First-principles data

Compound, Space group, Method, Remark, Bulk over shear modulus, Longitudinal sound speed [km/s], Transverse sound speed [km/s], Mean sound speed [km/s], Debye temperature [K], Minimum lattice thermal conductivity [W/(m K)]
tetragonal Rh4Cu3, "I4/mmm, #139", r²SCAN, "metallic, and in good metals electrons carry most of the heat", 2.32, 5.51, 2.89, 3.23, 410, 1.1
rhombohedral YMg2Ni9, "R-3m, #166", r²SCAN, "metallic, and in good metals electrons carry most of the heat", 2.06, 5.88, 3.19, 3.56, 450, 1.2
tetragonal Ti3Fe2Ag, "P4/mmm, #123", r²SCAN, "metallic, and in good metals electrons carry most of the heat", 2.17, 5.38, 2.87, 3.21, 390, 1.0
rhombohedral MgPdF6, "R-3, #148", r²SCAN, -, 1.18, 4.42, 2.78, 3.06, 399, 1.1
tetragonal ScZrIn2, "P4/mmm, #123", r²SCAN, "metallic, and in good metals electrons carry most of the heat", 1.71, 4.69, 2.68, 2.98, 316, 0.71
hexagonal Ca3Mg3Zn2, "P-62m, #189", r²SCAN, "metallic, and in good metals electrons carry most of the heat", 2.42, 4.49, 2.32, 2.59, 258, 0.57
triclinic Zn3(HPO4)(SeO3)2·H2O, "P-1, #2", r²SCAN, -, 2.36, 4.78, 2.49, 2.78, 366, 1.1
orthorhombic Ga4Sb2O9, "Pbam, #55", r²SCAN, -, 1.82, 5.69, 3.20, 3.56, 454, 1.2
triclinic Cr3Ti(PO4)6, "P1, #1", r2SCAN+U, -, 1.32, 6.28, 3.85, 4.25, 546, 1.4
tetragonal LaAg4Al8, "I4/mmm, #139", r²SCAN, "metallic, and in good metals electrons carry most of the heat", 1.92, 5.32, 2.95, 3.28, 374, 0.91
hexagonal Y3Mg3RhCuAg, "P-6, #174", r²SCAN, "metallic, and in good metals electrons carry most of the heat", 3.17, 4.23, 1.99, 2.24, 239, 0.58
tetragonal Sr8Fe8O23, -, r2SCAN+U, "metallic, and in good metals electrons carry most of the heat", 1.78, 7.08, 4.01, 4.46, 584, 1.6